At the r²SCAN+rVV10 level, ordered Mg0.5Cd0.5Te (space group Amm2) shows a hole effective mass along [010] of 0.37 m_e, a m_h* along c of 0.94 m_e and a hole mass along the a-axis of 2.7 m_e.

According to r2SCAN meta-GGA, Li6MoN4 (lithium molybdenum nitride) (space group P4_2/nmc) has a conduction-band density-of-states effective mass of 3.2 m_e, an effective DOS N_c (T = 300 K) of 1.4e+20 cm⁻³, an energy separation to the next conduction band of 0.05 eV, a hole effective mass of 1.7 m_e, a hole DOS mass m_dh of 2.4 m_e and a VB effective density of states at 300 K of 9.2e+19 cm⁻³.

According to HSE06 hybrid DFT, CaCuF4 (calcium copper fluoride) (space group I4_1/a) has a calculated band gap of 5.29 eV.

At the r2SCAN meta-GGA level, CaAg6Zn6 (space group Immm) shows an average atomic basin volume of calcium from Bader analysis of 13.7 Å³, an average atomic basin volume of silver from Bader analysis of 19.5 Å³ and an average atomic basin volume of zinc from Bader analysis of 14.4 Å³.

According to r²SCAN+rVV10, La4IrTeSe2 (space group P2/m) has an elastic constant C44 of 50.2 GPa, an elastic constant C55 of 36.1 GPa, an elastic constant C66 of 34.3 GPa, an elastic constant C15 of -8.6 GPa, an elastic constant C25 of 16.4 GPa and an elastic constant C35 of 1.2 GPa.

According to r2SCAN meta-GGA, ScMn2BC (space group Cmcm) has a ρλ product along the least favorable axis of 58.6 ×10⁻¹⁶ Ω m².

At the r2SCAN meta-GGA level, the Sc-Co-Ag-Zn compound Sc2Co2AgZn5 (space group P4/mbm) shows an average atomic basin volume of scandium from Bader analysis of 11.2 Å³, an average atomic basin volume of cobalt from Bader analysis of 15.3 Å³, an average atomic basin volume of silver from Bader analysis of 19.9 Å³ and an average atomic basin volume of zinc from Bader analysis of 15.8 Å³.

According to r2SCAN meta-GGA, the Zr-Cu-Al compound Zr2CuAl8 (space group P4/mmm) has a wavelength at the reflectance minimum of 530 nm and a minimum reflectance of the dip of 50 %.